monoclinic C11H7N (P2_1, No. 4), under biaxial strain of +2.25% in the (001) plane, other dimensions fixed / r2SCAN+D4 / hole effective mass (harmonic mean over directions): 3.134 m_e / elastic strain energy: 0.655 meV atom⁻¹ / direction-averaged in-plane stress σip (positive for tension): 0.424 GPa
triclinic C6H8B2Te4 (P-1, No. 2) / rVV10 / hole effective mass (harmonic mean over directions): 1.121 m_e